| Compound | Case | Functional | Remark | Result |
|---|---|---|---|---|
| amorphous In-Ga-Zn oxide (In:Ga:Zn = 2:3:1) | Ga atom (with a share of the trapped electrons; neighbours O at 1.84, 1.96 and 2.15 Å; nearest metal In at 2.84 Å; 1.49 Å from the defect) at an O vacancy (charge 0; the missing O was bonded to 1 In and 2 Ga; nearest metals Ga at 1.5 Å, In at 1.9 Å, Ga at 2.4 Å, Ga at 3.3 Å and Ga at 3.7 Å) | r²SCAN | such values missed their lab check; a learned potential made the glass | ⁷¹Ga quadrupolar coupling constant C_Q -34.9 MHz; asymmetry parameter of the nuclear quadrupole interaction 0.86 |
| amorphous Ga-Zn oxide (Ga:Zn = 5:1) | Ga atom (bonded to 4 O; 3.51 Å from the defect) at an O vacancy (charge 0; the missing O was bonded to 3 Ga; nearest metals Ga at 1.5 Å, Ga at 1.8 Å, Ga at 2.4 Å, Zn at 3.2 Å and Ga at 3.5 Å) | HSE06 on r2SCAN geometries | such values missed their lab check; a learned potential made the glass; the sign means little, as η is near 1 | ⁷¹Ga quadrupolar coupling constant C_Q -22.0 MHz |
| amorphous In-Ga oxide (In:Ga = 1:5) | Ga atom (bonded to 5 O at 1.82 to 2.26 Å), defect-free, quenched sample 7 | HSE06 on r2SCAN geometries | such values missed their lab check; a learned potential made the glass | ⁷¹Ga quadrupolar coupling constant C_Q 29.8 MHz |
| non-crystalline In–Ga–Zn oxide with [In]:[Ga]:[Zn] = 1:3:6 | Ga atom (bonded to 4 O; 3.97 Å from the defect) at an O vacancy with one H 2.9 Å away (charge -1; as H on metal; the missing O was bonded to 1 Ga and 2 Zn; the metals nearest to the vacant site are Ga at 1.5 Å, Zn at 1.7 Å, Zn at 1.8 Å, Zn at 2.7 Å and Ga at 3.3 Å) | r²SCAN | such values missed their lab check; a learned potential made the glass; metals trap two of the electrons, and in HSE06 such forms are almost never as stable as charge +1 | ⁷¹Ga quadrupolar coupling constant C_Q -16.8 MHz; asymmetry parameter of the nuclear quadrupole interaction 0.69 |
| gallium zinc oxide (amorphous, 1 Ga per 1 Zn) | Ga atom (bonded to 4 O at 1.82 to 1.92 Å), defect-free, quenched sample 5 | r²SCAN | such values missed their lab check; a learned potential made the glass | ⁷¹Ga quadrupolar coupling constant C_Q 12.7 MHz; asymmetry parameter of the nuclear quadrupole interaction 0.63 |
| amorphous Ga-Zn oxide (Ga:Zn = 2:1) | Ga atom (bonded to 4 O; 3.64 Å from the defect) at interstitial H (charge +1; as a hydroxyl; nearest metals Ga at 2.3 Å, Zn at 2.4 Å, Ga at 2.5 Å, Ga at 2.5 Å and Zn at 2.6 Å) | r²SCAN | such values missed their lab check; a learned potential made the glass | ⁷¹Ga quadrupolar coupling constant C_Q -15.8 MHz; asymmetry parameter of the nuclear quadrupole interaction 0.69 |
| indium gallium oxide (amorphous, 1 In per 2 Ga) | Ga atom (bonded to 4 O at 1.85 to 1.86 Å), defect-free, quenched sample 8 | r²SCAN | such values missed their lab check; a learned potential made the glass | ⁷¹Ga quadrupolar coupling constant C_Q -7.1 MHz; asymmetry parameter of the nuclear quadrupole interaction 0.73 |
| amorphous In-Ga oxide (In:Ga = 2:1) | Ga atom (bonded to 4 O at 1.78 to 1.91 Å), defect-free, quenched sample 7 | r²SCAN | such values missed their lab check; a learned potential made the glass | ⁷¹Ga quadrupolar coupling constant C_Q -23.5 MHz; asymmetry parameter of the nuclear quadrupole interaction 0.63 |
| amorphous InGaZnO4 of low density (5.24 g/cm³) | Ga atom (bonded to 4 O; 3.74 Å from the defect) at interstitial H (charge -1; as a hydroxyl; nearest metals Zn at 2.6 Å, In at 2.7 Å, Ga at 3.4 Å, Ga at 3.5 Å and Zn at 3.6 Å) | r²SCAN | such values missed their lab check; a learned potential made the glass; metals trap two of the electrons, and in HSE06 such forms are almost never as stable as charge +1; includes a lasting rearrangement of the glass; the sign means little, as η is near 1 | ⁷¹Ga quadrupolar coupling constant C_Q 14.3 MHz; asymmetry parameter of the nuclear quadrupole interaction 0.94 |
| non-crystalline In–Ga–Zn oxide with [In]:[Ga]:[Zn] = 3:2:1 | Ga atom (bonded to 4 O at 1.80 to 1.88 Å), defect-free, quenched sample 8 | r²SCAN | such values missed their lab check; a learned potential made the glass; the sign means little, as η is near 1 | ⁷¹Ga quadrupolar coupling constant C_Q -15.5 MHz; asymmetry parameter of the nuclear quadrupole interaction 0.98 |
| indium gallium oxide (amorphous, 1 In per 1 Ga) | Ga atom (bonded to 6 O; 3.42 Å from the defect) at an O vacancy (charge +2; the missing O was bonded to 4 In; nearest metals In at 2.1 Å, In at 2.2 Å, In at 2.2 Å, In at 2.2 Å and Ga at 3.4 Å) | r²SCAN | such values missed their lab check; a learned potential made the glass | ⁷¹Ga quadrupolar coupling constant C_Q 12.2 MHz; asymmetry parameter of the nuclear quadrupole interaction 0.71 |
| Ga2O3 with an amorphous structure | Ga atom (bonded to 4 O; 3.27 Å from the defect) at an O vacancy holding one H (charge +1; as H on metal; the missing O was bonded to 3 Ga; nearest metals Ga at 1.8 Å, Ga at 2.1 Å, Ga at 2.4 Å, Ga at 3.2 Å and Ga at 3.5 Å) | LAK on r2SCAN geometries | such values missed their lab check; a learned potential made the glass; the sign means little, as η is near 1 | ⁷¹Ga quadrupolar coupling constant C_Q -18.1 MHz |
| non-crystalline In–Ga–Zn oxide with [In]:[Ga]:[Zn] = 1:1:2 | Ga atom (bonded to 4 O; 3.81 Å from the defect) at interstitial H (charge +1; as a hydroxyl; nearest metals In at 2.7 Å, In at 2.8 Å, Zn at 2.9 Å, Zn at 2.9 Å and Ga at 3.1 Å) | HSE06 on r2SCAN geometries | such values missed their lab check; a learned potential made the glass | ⁷¹Ga quadrupolar coupling constant C_Q 9.3 MHz |
| non-crystalline In–Ga–Zn oxide with [In]:[Ga]:[Zn] = 1:4:1 | Ga atom (bonded to 4 O; to 5 O without the defect; 3.66 Å from the defect) at an O vacancy (charge 0; the missing O was bonded to 3 Ga; nearest metals Ga at 1.4 Å, Ga at 1.7 Å, Ga at 2.0 Å, Ga at 3.3 Å and Ga at 3.7 Å) | r²SCAN | such values missed their lab check; a learned potential made the glass; includes a lasting rearrangement of the glass | ⁷¹Ga quadrupolar coupling constant C_Q 15.8 MHz; asymmetry parameter of the nuclear quadrupole interaction 0.56 |
| indium gallium oxide (amorphous, 3 In per 1 Ga) | Ga atom (bonded to 4 O; 2.90 Å from the defect) at an O vacancy (charge +2; the missing O was bonded to 4 In; nearest metals In at 2.5 Å, In at 2.6 Å, In at 2.7 Å, In at 2.8 Å and Ga at 2.9 Å) | HSE06 on r2SCAN geometries | such values missed their lab check; a learned potential made the glass | ⁷¹Ga quadrupolar coupling constant C_Q 24.6 MHz |
| amorphous Ga-Zn oxide (Ga:Zn = 1:2) | Ga atom (bonded to 4 O at 1.82 to 1.89 Å), defect-free, quenched sample 3 | r²SCAN | such values missed their lab check; a learned potential made the glass | ⁷¹Ga quadrupolar coupling constant C_Q -19.4 MHz; asymmetry parameter of the nuclear quadrupole interaction 0.41 |